Computed values

compound  space group  method  E_form [eV per atom]
AgPbAlTe3  No. 8  PET-OMat-S+D3(BJ) (machine-learned potential)  -0.21
In2NSb  R3m  PET-MAD-S 1.6 (machine-learned potential)  0.10
HfAgCu4  No. 216  r2SCAN+SOC  -0.15
LaSc2Ga2  No. 139  SG4  -0.52